When Al(CH3)3 + CH3CH2OH → Al(CH3CH2O)(CH3)2 + CH4 (gas-phase protonolysis) is calculated with transition-state theory with Eckart tunneling on r²SCAN-D4//ωB97X-D3(BJ) (remark: the same calculation in ωB97M-V missed its lab check on rates; overstated, as the saddle lies below the reactants), the log10 of the high-pressure-limit rate constant (cm³ molecule⁻¹ s⁻¹) at 100 °C is -9.8, the log10 of the high-pressure-limit rate constant (cm³ molecule⁻¹ s⁻¹) at 200 °C is -10.6, the log10 of the high-pressure-limit rate constant (cm³ molecule⁻¹ s⁻¹) at 300 °C is -11.2 and the log10 of the high-pressure-limit rate constant (cm³ molecule⁻¹ s⁻¹) at 400 °C is -11.7.

When the bimolecular gas-phase addition step HF + WOCl4 → W(OH)Cl4F is calculated with transition-state theory with Eckart tunneling on ωB97M-V//ωB97X-D3(BJ) (remark: not checked against measurements; may be far slower at low pressure), the log10 of the high-pressure-limit rate constant (cm³ molecule⁻¹ s⁻¹) at 100 °C is -24.4, the log10 of the high-pressure-limit rate constant (cm³ molecule⁻¹ s⁻¹) at 200 °C is -22.1, the log10 of the high-pressure-limit rate constant (cm³ molecule⁻¹ s⁻¹) at 300 °C is -20.5 and the log10 of the high-pressure-limit rate constant (cm³ molecule⁻¹ s⁻¹) at 400 °C is -19.4.

When the gas-phase silylation RuOF4 + SiH2Cl2 → RuO(SiHCl2)F3 + HF is calculated with transition-state theory with Eckart tunneling on r²SCAN-D4//ωB97X-D3(BJ) (remark: not checked against measurements), the log10 of the high-pressure-limit rate constant (cm³ molecule⁻¹ s⁻¹) at 100 °C is -29.5, the log10 of the high-pressure-limit rate constant (cm³ molecule⁻¹ s⁻¹) at 200 °C is -26.4, the log10 of the high-pressure-limit rate constant (cm³ molecule⁻¹ s⁻¹) at 300 °C is -24.3 and the log10 of the high-pressure-limit rate constant (cm³ molecule⁻¹ s⁻¹) at 400 °C is -22.8.

We ran transition-state theory with Eckart tunneling on CCSD(T)//ωB97X-D3(BJ) on the gas-phase ligand-exchange reaction TaH2(CH3)Cl2 + SiH4 → TaH3Cl2 + SiH3CH3 (remark: not checked against measurements; its basis overbinds saddles with such heavy atoms, so the barrier is probably too low) and found that its log10 of the high-pressure-limit rate constant (cm³ molecule⁻¹ s⁻¹) at 100 °C is -26.0, its log10 of the high-pressure-limit rate constant (cm³ molecule⁻¹ s⁻¹) at 200 °C is -23.4, its log10 of the high-pressure-limit rate constant (cm³ molecule⁻¹ s⁻¹) at 300 °C is -21.8 and its log10 of the high-pressure-limit rate constant (cm³ molecule⁻¹ s⁻¹) at 400 °C is -20.6.

We ran transition-state theory with Eckart tunneling on ωB97M-V//ωB97X-D3(BJ) on the gas-phase abstraction MoHCp(CO)3 + CH3 → MoCp(CO)3 + CH4 (remark: not checked against measurements; overstated, as the saddle lies below the reactants) and found that its log10 of the high-pressure-limit rate constant (cm³ molecule⁻¹ s⁻¹) at 100 °C is -12.9, its log10 of the high-pressure-limit rate constant (cm³ molecule⁻¹ s⁻¹) at 200 °C is -12.8, its log10 of the high-pressure-limit rate constant (cm³ molecule⁻¹ s⁻¹) at 300 °C is -12.7 and its log10 of the high-pressure-limit rate constant (cm³ molecule⁻¹ s⁻¹) at 400 °C is -12.6.

We ran transition-state theory with Eckart tunneling on r²SCAN-D4//ωB97X-D3(BJ) on the gas-phase ligand exchange Rh(EtCp)(CO)2 + AlH3 → RhH(CO)2 + AlH2(EtCp) (remark: not checked against measurements) and found that its log10 of the high-pressure-limit rate constant (cm³ molecule⁻¹ s⁻¹) at 100 °C is -20.4, its log10 of the high-pressure-limit rate constant (cm³ molecule⁻¹ s⁻¹) at 200 °C is -17.5, its log10 of the high-pressure-limit rate constant (cm³ molecule⁻¹ s⁻¹) at 300 °C is -15.7 and its log10 of the high-pressure-limit rate constant (cm³ molecule⁻¹ s⁻¹) at 400 °C is -15.0.

When gas-phase silyl group transfer between MoI4 and SiH2Cl2 producing Mo(SiHCl2)I3 and HI is calculated with transition-state theory with Eckart tunneling on r²SCAN-D4//ωB97X-D3(BJ) (ωB97X-V for some structures) (remark: not checked against measurements), the log10 of the high-pressure-limit rate constant (cm³ molecule⁻¹ s⁻¹) at 100 °C is -29.1, the log10 of the high-pressure-limit rate constant (cm³ molecule⁻¹ s⁻¹) at 200 °C is -26.0, the log10 of the high-pressure-limit rate constant (cm³ molecule⁻¹ s⁻¹) at 300 °C is -23.9 and the log10 of the high-pressure-limit rate constant (cm³ molecule⁻¹ s⁻¹) at 400 °C is -22.4.

We ran transition-state theory with Eckart tunneling on ωB97M-V//ωB97X-D3(BJ) on SiH(CH3)2(NH2) + NH3 → SiH(CH3)(NH2)2 + CH4 (gas-phase protonolysis) (remark: this method missed its lab check on rates) and found that its log10 of the high-pressure-limit rate constant (cm³ molecule⁻¹ s⁻¹) at 100 °C is -39.4, its log10 of the high-pressure-limit rate constant (cm³ molecule⁻¹ s⁻¹) at 200 °C is -34.0, its log10 of the high-pressure-limit rate constant (cm³ molecule⁻¹ s⁻¹) at 300 °C is -30.5 and its log10 of the high-pressure-limit rate constant (cm³ molecule⁻¹ s⁻¹) at 400 °C is -28.0.

When the gas-phase ligand exchange CoCp2 + Al(CH3)3 → Co(CH3)Cp + Al(CH3)2Cp is calculated with transition-state theory with Eckart tunneling on ωB97M-V//ωB97X-D3(BJ) (remark: not checked against measurements; in ωB97M-V at 300 °C it's limited by the products' separation, so only an upper bound; needs a change of spin, so may be far slower; another path, which needs no crossing of spins, may set the rate), the log₁₀ of the high-pressure limiting rate coefficient in cm³ molecule⁻¹ s⁻¹ for the quartet channel at 100 °C is -21.1, the log₁₀ of the high-pressure limiting rate coefficient in cm³ molecule⁻¹ s⁻¹ for the quartet channel at 200 °C is -18.2, the log₁₀ of the high-pressure limiting rate coefficient in cm³ molecule⁻¹ s⁻¹ for the quartet channel at 300 °C is -16.6 and the log₁₀ of the high-pressure limiting rate coefficient in cm³ molecule⁻¹ s⁻¹ for the quartet channel at 400 °C is -16.0.

We ran transition-state theory with Eckart tunneling on PW6B95-D3(BJ)//ωB97X-D3(BJ) on the gas-phase ligand-exchange reaction NbI5 + Al(C2H5)3 → Nb(C2H5)I4 + Al(C2H5)2I (remark: not checked against measurements; one step's saddle wasn't found in DFT; overstated, as the saddle lies below the reactants) and found that its log10 of the high-pressure-limit rate constant (cm³ molecule⁻¹ s⁻¹) at 100 °C is -11.5, its log10 of the high-pressure-limit rate constant (cm³ molecule⁻¹ s⁻¹) at 200 °C is -12.6, its log10 of the high-pressure-limit rate constant (cm³ molecule⁻¹ s⁻¹) at 300 °C is -13.2 and its log10 of the high-pressure-limit rate constant (cm³ molecule⁻¹ s⁻¹) at 400 °C is -13.7.

When the gas-phase reaction Ru(dmpd)2 + Si(NH2)4 → Ru(dmpd)(NH2) + Si(NH2)3(CH(C(CH2)(CH3))2) (second reactant: a molecular model of an amino group; surface modeled: silicon nitride; dmpd: 2,4-dimethylpentadienyl) is calculated with transition-state theory with Eckart tunneling on PBE0-D3(BJ)//ωB97X-D3(BJ) (remark: not checked against measurements; another of the model's groups binds in the highest saddle, which may lie too low; a lower saddle may exist), the log10 of the high-pressure-limit rate constant (cm³ molecule⁻¹ s⁻¹) at 100 °C is -41.1, the log10 of the high-pressure-limit rate constant (cm³ molecule⁻¹ s⁻¹) at 200 °C is -35.8, the log10 of the high-pressure-limit rate constant (cm³ molecule⁻¹ s⁻¹) at 300 °C is -32.4 and the log10 of the high-pressure-limit rate constant (cm³ molecule⁻¹ s⁻¹) at 400 °C is -29.9.

We ran transition-state theory with Eckart tunneling on PW6B95-D3(BJ)//ωB97X-D3(BJ) on the reaction SiH3N(CH3)2 + CH3CH2OH → SiH2(N(CH3)2)(OCH2CH3) + H2 in the gas phase (remark: the same calculation in ωB97M-V missed its lab check on rates) and found that its log10 of the high-pressure-limit rate constant (cm³ molecule⁻¹ s⁻¹) at 100 °C is -30.2, its log10 of the high-pressure-limit rate constant (cm³ molecule⁻¹ s⁻¹) at 200 °C is -27.1, its log10 of the high-pressure-limit rate constant (cm³ molecule⁻¹ s⁻¹) at 300 °C is -25.1 and its log10 of the high-pressure-limit rate constant (cm³ molecule⁻¹ s⁻¹) at 400 °C is -23.6.

When W(NH2)3Cl2 + NH3 → W(NH2)4Cl + HCl (gas-phase protonolysis) is calculated with transition-state theory with Eckart tunneling on ωB97M-V//ωB97X-D3(BJ) (remark: this method missed its lab check on rates; strong spin-orbit coupling is left out), the log10 of the high-pressure-limit rate constant (cm³ molecule⁻¹ s⁻¹) at 100 °C is -18.0, the log10 of the high-pressure-limit rate constant (cm³ molecule⁻¹ s⁻¹) at 200 °C is -17.0, the log10 of the high-pressure-limit rate constant (cm³ molecule⁻¹ s⁻¹) at 300 °C is -16.3 and the log10 of the high-pressure-limit rate constant (cm³ molecule⁻¹ s⁻¹) at 400 °C is -15.9.

When the gas-phase oxidative addition Pt(CH2CHCH2)2 + HBr → PtH(CH2CHCH2)2Br is calculated with transition-state theory with Eckart tunneling on ωB97M-V//ωB97X-D3(BJ) (remark: this method missed its lab check on rates; may be far slower at low pressure), the log10 of the high-pressure-limit rate constant (cm³ molecule⁻¹ s⁻¹) at 100 °C is -21.4, the log10 of the high-pressure-limit rate constant (cm³ molecule⁻¹ s⁻¹) at 200 °C is -19.6, the log10 of the high-pressure-limit rate constant (cm³ molecule⁻¹ s⁻¹) at 300 °C is -18.4 and the log10 of the high-pressure-limit rate constant (cm³ molecule⁻¹ s⁻¹) at 400 °C is -17.6.

When the bimolecular oxidative-addition reaction between Pt(CH3)2(g) and H2S(g) producing PtH(CH3)2(SH)(g) is calculated with transition-state theory with Eckart tunneling on ωB97M-V//ωB97X-D3(BJ) (remark: this method missed its lab check on rates; overstated, as the saddle lies below the reactants; may be far slower at low pressure), the log10 of the high-pressure-limit rate constant (cm³ molecule⁻¹ s⁻¹) at 100 °C is -9.5, the log10 of the high-pressure-limit rate constant (cm³ molecule⁻¹ s⁻¹) at 200 °C is -10.0, the log10 of the high-pressure-limit rate constant (cm³ molecule⁻¹ s⁻¹) at 300 °C is -10.5 and the log10 of the high-pressure-limit rate constant (cm³ molecule⁻¹ s⁻¹) at 400 °C is -10.8.

We ran transition-state theory with Eckart tunneling on ωB97M-V//ωB97X-D3(BJ) on the gas-phase ligand exchange Ni(Me-amd)2 + SiH2Cl2 → Ni(Me-amd)Cl + SiH2ClN(C(CH3)(NCH3))(CH3) (Me-amd: N,N'-dimethylacetamidinate) (remark: not checked against measurements; spin-contaminated; part of the path wasn't followed, so the barrier may be higher; needs a change of spin, so may be far slower; overstated, as the saddle lies below the reactants) and found that its common logarithm of the limiting high-pressure second-order rate constant in cm³/(molecule·s) at 100 °C via the singlet pathway is -11.9, its common logarithm of the limiting high-pressure second-order rate constant in cm³/(molecule·s) at 200 °C via the singlet pathway is -12.6, its common logarithm of the limiting high-pressure second-order rate constant in cm³/(molecule·s) at 300 °C via the singlet pathway is -13.0 and its common logarithm of the limiting high-pressure second-order rate constant in cm³/(molecule·s) at 400 °C via the singlet pathway is -13.3.